First-principles data

At the HSE06 level, O added to a Si dangling bond backed by two C and one N, near the interface between nitrided SiO₂ and the (11-20) face of 4H-SiC (0.7 Å on the 4H-SiC side of interface 2) (remark: one site in one model; the passivant also bonds to other atoms) shows a net magnetic moment (spin only) in charge state +1 of 0.00 μ_B, a nearest-neighbour distance of the O atom (O–N), q = +1 of 1.495 Å and an intrinsic atomic orbital charge, O atom, q = +1 of -0.50 e. According to HSE06, N on O's site near the interface of SiO2 on the polar faces of GaN (6.0 Å into the amorphous SiO2 from interface 2, the N face, (000-1), of GaN against SiO2, at a site bonded to 2 Si) (remark: one site in one model) has a net magnetic moment (spin only) in charge state +3 of 0.00 μ_B, a nearest-neighbour distance of the N atom (N–O), q = +3 of 1.188 Å and an intrinsic atomic orbital charge, N atom, q = +3 of -0.15 e. According to HSE06+D3(BJ), a V_O–F pair near the amorphous HfO₂/1L WS₂ heterointerface (in the amorphous HfO₂, 1.1 Å away from interface 1) (remark: one site in one model) has a net magnetic moment (spin only) in charge state +1 of 0.00 μ_B, a nearest-neighbour distance of the F atom (F–Hf), q = +1 of 2.069 Å and an intrinsic atomic orbital charge, F atom, q = +1 of -0.50 e. At the HSE06 level, the oxygen vacancy (V_O) close to the interface of indium-terminated InP(001) with HfO₂ (2.1 Å into the amorphous HfO2 from interface 1, the upper cation-terminated (001) face of InP against HfO2, at a site bonded to 3 Hf) (remark: one site in one model) shows a net magnetic moment (spin only) in charge state +1 of 1 μ_B, a shortest distance between Hf atoms on opposite sides of the vacancy, charge state +1 of 3.52 Å and a largest Hirshfeld-projected spin on any one atom, an In atom, charge state +1 of 0.28 μ_B. According to HSE06, a Ga vacancy near the interface of Si₃N₄ on the polar faces of Al₀.₂₅Ga₀.₇₅N (3.9 Å into the Al₀.₂₅Ga₀.₇₅N from interface 2 (N-face (000-1) Al₀.₂₅Ga₀.₇₅N against Si₃N₄), site bonded to 4 N) (remark: one site in one model; the defect moves or rebonds away from this site) has a net magnetic moment (spin only) in charge state +4 of 1 μ_B, a shortest distance between N atoms on opposite sides of the vacancy, charge state +4 of 1.26 Å and a largest Hirshfeld-projected spin on any one atom, an N atom, charge state +4 of 0.72 μ_B. At the HSE06 level, an As dangling bond (backed by one Al, one Ga and one In) with added NH2 near the interface of Al2O3 on As-terminated In0.5Ga0.5As(001) (depth 1.1 Å in the In₀.₅Ga₀.₅As, upper As-terminated (001) face against Al₂O₃, interface 1) (remark: one site in one model; the passivant also bonds to other atoms) shows a net magnetic moment (spin only) in charge state 0 of 0.00 μ_B. At the HSE06 level, an Al vacancy near the heterointerface of Al₀.₂₅Ga₀.₇₅N grown pseudomorphically on GaN(0001) (1.0 Å inside Al₀.₂₅Ga₀.₇₅N, measured from interface 2 with the N-polar (000-1) face of GaN, bonded to 4 N) (remark: one site in one model; a broken-symmetry spin state) shows a net magnetic moment (spin only) in charge state +1 of 0.00 μ_B, a shortest distance between N atoms on opposite sides of the vacancy, charge state +1 of 3.58 Å and a largest Hirshfeld-projected spin on any one atom, an N atom, charge state +1 of -0.76 μ_B. According to HSE06, the oxygen vacancy with added NH near the interface of orthorhombic Hf₀.₅Zr₀.₅O₂(100) on amorphous SiO₂ (0.3 Å beyond interface 1, inside orthorhombic Hf₀.₅Zr₀.₅O₂) (remark: one site in one model) has a net magnetic moment (spin only) in charge state +1 of 1 μ_B and a largest Hirshfeld-projected spin on any one atom, an O atom, charge state +1 of 0.53 μ_B. According to HSE06, a V_O–H complex near the Al₂SiO₅/GaN(0001) interface (interface 2 between GaN (N face, (000-1)) and amorphous Al₂SiO₅, 1.1 Å into the Al₂SiO₅) (remark: one site in one model) has a net magnetic moment (spin only) in charge state +1 of 0.00 μ_B, a nearest-neighbour distance of the H atom (H–Si), q = +1 of 1.825 Å and an intrinsic atomic orbital charge, H atom, q = +1 of -0.27 e. At the HSE06 level, an O vacancy near the interface of SiO2 on the polar faces of Al0.25Ga0.75N (4.1 Å into the amorphous SiO2 from interface 2, the N face, (000-1), of Al0.25Ga0.75N against SiO2, at a site bonded to 2 Si) (remark: one site in one model) shows a net magnetic moment (spin only) in charge state +2 of 0.00 μ_B and a shortest distance between Si atoms on opposite sides of the vacancy, charge state +2 of 3.68 Å. At the HSE06 level, interstitial Cu near the interface of SiO2 on Si3N4 (0.5 Å into the amorphous SiO2 from interface 2, bonded to 2 N + 2 O at charge +2, bonded to 1 N + 1 O + 2 Si at charge -1) (remark: one site in one model) shows a net magnetic moment (spin only) in charge state +2 of 1 μ_B, a nearest-neighbour distance of the Cu atom (Cu–N), q = +2 of 1.944 Å, an intrinsic atomic orbital charge, Cu atom, q = +2 of 1.23 e and a largest Hirshfeld-projected spin on any one atom, an Cu atom, charge state +2 of 0.62 μ_B. At the HSE06 level, Al on Se's site in free-standing monolayer 1T-PtSe2 (remark: such sites, shapes and spins missed their lab check) shows a net spin magnetic moment (q = +1) of 2 μ_B, an Al–Pt bond length to the nearest neighbor (q = +1) of 2.36 Å, a Bader (QTAIM) charge of the Al atom, q = +1 of 1.97 e, a net spin magnetic moment (q = 0) of 1 μ_B, an Al–Pt bond length to the nearest neighbor (q = 0) of 2.32 Å and a Bader (QTAIM) charge of the Al atom, q = 0 of 2.00 e.